Simulation summary

* [Pb(C₅H₇O₂)(OH)] species in an aqueous medium, trigonal pyramidal, singlet, ligand bound by 2 carbonyl O; ligand, in any protonation state: acetylacetonate: B3LYP-D4/C-PCM with 12 explicit outer waters average bond distance between Pb and the ligand's carbonyl O 2.367 Å, mean Pb–OH bond distance 2.252 Å, H-bond count with outer waters (solute as donor) 1, no. of H-bonds accepted from outer H₂O 4